Simulation summary

- 16-formula-unit anatase TiO₂ cell containing 1 Gd_Ti and 1 F_O, lowest arrangement found, stress-free, space group Pm: DFT-PBEsol (remark: not checked against measurements; functionals give different space groups) lowest zone-center optical phonon (48-atom cell, no LO-TO splitting) 41 cm-1, highest zone-center optical phonon (48-atom cell, no LO-TO splitting) 827 cm-1